According to RPA@PBEsol//r²SCAN+rVV10, H2O adsorbed on bare monoclinic HfO2(001) (coverage 0.95 per nm², intact) (remark: not checked against measurements; the surface is metastable, as it has a lower form; at best metastable, as a reacted form is lower in r2SCAN+rVV10) has an adsorption energy (negative if bound) of -1.45 eV.
At the RPBE//rev-vdW-DF2 level, SiBr3Cl adsorbed on Si-terminated tetragonal WSi2(112) (remark: the same calculation in rev-vdW-DF2 missed its lab check) shows an adsorption energy (negative if bound) of 0.27 eV and a formation energy (against HCl(g), SiH4(g), HBr(g) and H2(g)) of -2.38 eV.
At the r²SCAN+rVV10 level, atomic Cl adsorbed on θ-TaN(0001), with a full layer of NH in the places of the next N (θ = 1.12 nm⁻²) (remark: not checked against measurements; an idealized termination) shows an adsorption energy (negative if bound) of -2.61 eV and an adsorption energy (against half a free Cl2 molecule) of -1.30 eV.
At the optB88-vdW//rev-vdW-DF2 level, H$_2$ on Mo(110) with 5.3 preadsorbed Cl atoms per nm² (1.12 nm² surface supercell) (remark: the same calculation in rev-vdW-DF2 missed its lab check on clean surfaces) shows an adsorption energy (negative if bound) of -0.11 eV.
According to ωB97M-V//r²SCAN+rVV10, Si$_2$H$_6$ on α-cristobalite SiO$_2$ (101) with 4.9 CH$_3$ groups bonded to Si per square nanometre (non-dissociative adsorption, θ = 0.61 nm⁻²) (remark: not checked against measurements) has an adsorption energy (negative if bound) of -0.33 eV.
At the optB88-vdW//rev-vdW-DF2 level, Al(C$_2$H$_5$)$_3$ adsorbed on the Al/Ir-terminated IrAl(110) surface (remark: the same calculation in rev-vdW-DF2 missed its lab check; a bond is so stretched that an adsorbate may be little more than its pieces; some starts fell apart, so it may be short-lived) shows an adsorption energy (negative if bound) of -2.05 eV and a formation energy (against Al(s), CH4(g) and H2(g)) of 2.15 eV.
According to r²SCAN+rVV10, atomic O adsorbed on Co(0001), with a full layer of H in fcc hollows (coverage 1.19 per nm²) (remark: not checked against measurements; at best metastable, as a reacted form is lower in r2SCAN+rVV10; a bond of the surface opens) has an adsorption energy (negative if bound) of -4.01 eV and an adsorption energy (against half a free O2 molecule) of -1.18 eV.
At the HSE06-D3//r²SCAN+rVV10 level, atomic O adsorbed on bare diamond(100), with symmetric dimers (2×1) (coverage 0.99 per nm²) (remark: the same calculation in r2SCAN+rVV10 missed its lab check) shows an adsorption energy (negative if bound) of -4.99 eV and an adsorption energy (against half a free O2 molecule) of -2.27 eV.